Calculated properties

crystal; symmetry; system; theory; remark; conduction-band effective mass [m0]
Ta4Nb2O15; Cm, monoclinic; -; r2SCAN; -; 1.81
Sr2HfSnO6; I4/m, tetragonal; -; PBE; -; 0.37
Mg4Sn3SiN8; P3m1, trigonal; -; r2SCAN; doubtful: the gap is so narrow that the bands may be inverted; 0.12
Cs6O2ICl; P-6m2, hexagonal; -; PBE; -; 0.37
Sn3SSe5; Cm; sheet, 2 layers; PBE+D3(BJ); doubtful; 0.32
MgZn2HgSe4; Pmm2, orthorhombic; -; PBE; -; 0.08
AlGa3B2P6; Pm, monoclinic; -; PBE; -; 0.49
GaTeCl; Pnnm, orthorhombic; 2D form, thickness 1 layer; PBE+D3(BJ); -; 0.31
MgZnCd6S3Se5; Cm, monoclinic; -; PBE; -; 0.10
CdPO3; R3, rhombohedral; -; PBE+D3; -; 1.41
MgZnAl4Se8; F-43m; -; PBEsol; -; 0.19
Sb2S3; R-3m; sheet, 1 layer; LDA (VWN); -; 0.15
fergusonite YNbO4; C2/c; -; PBEsol; doubtful; 1.33
NaBiSSe; R3m, rhombohedral; -; PBEsol; -; 0.19
Zn3STe2; I-4m2, tetragonal; -; GLLB-SC; -; 0.12
WMoO6; P4cc, tetragonal; -; LDA; doubtful; 0.22
TiGe2O6; C2, monoclinic; -; PBEsol; doubtful; 1.20
Na2TaNbO6; P4mm; -; PBE; doubtful; 0.43
In4AlP2As3; Cm; -; LDA; doubtful: the gap is so narrow that the bands may be inverted; 0.03
Cs2Te3; Cmc2_1, orthorhombic; -; PBE; -; 0.49
germanium monophosphide; C2/m, monoclinic; 2D form, 2-layer slab; PBE+D3; -; 0.31
KNaAg2Se2; Cm, monoclinic; -; PBE; -; 0.20
InGaS2; R3m, rhombohedral; 2D form, thickness 1 layer; LDA; -; 0.21
TlInAl2Br8; P-1, triclinic; -; rev-vdW-DF2; doubtful; 0.77